DFT results

compound; space group; case; theory; remark; result
NiWO4; P2/c; (001) surface, 7.4 Å film; GGA-PBE; -; largest local magnetic moment (spin contribution) 1.596 μB
Ga3AlIn2N6; P31m; (10-10) surface, 9.9 Å film; HSE06@PBE; -; calculated minimum direct energy gap 2.379 eV
PbSi5C6; P3m1; neutral Si-on-C antisite (site 2 of 6), 36-atom cell, from the pure elements; r²SCAN; doubtful: it includes the strain energy of another functional's geometry; formation enthalpy 3.20 eV
Sc2InAlO6; R3; Ti substituting for Sc (site 2 of 2), 1 in 8; GGA-PBEsol; -; "lattice parameter along the a axis 5.224 Å; c-axis length 13.95 Å; average of the 6 shortest interatomic distances from the doping site 2.069 Å; lattice volume change on a per-atom basis -0.387 %"
Ni3RhCu2Al2; Fmm2; -; r²SCAN; -; DOS near E_F (about ±0.4 eV) 0.653 states/eV per atom
Y4HfZrSi2O14; Cm; -; LDA; -; V/N 14.0 Å³ per atom
TaMoN; P4/nmm; (100) surface, 6.1 Å film; vdW-DF2; -; electron work function 3.75 eV
sidorenkite (Na3MnCPO7); -; -; optB86b-vdW; -; calculated VBM–CBM gap 2.11 eV